First-principles data

| Crystal | Case | Functional | Remark | out-of-plane electric field Ez inside the film (negative if antiparallel to P) [MV/cm] |
|---|---|---|---|---|
| MFM capacitor at V = 0 (film: Pca21 Hf₀.₅Zr₀.₅O₂ (001), both electrodes: VN (111) with V termination) | single-domain ordered-alloy slab with 8 cation planes, rock-salt-structured VN strained to match it, abrupt contacts, P = 0 for cubic fluorite | RPBE on r²SCAN+rVV10 geometries | not checked against measurements | 1.8 |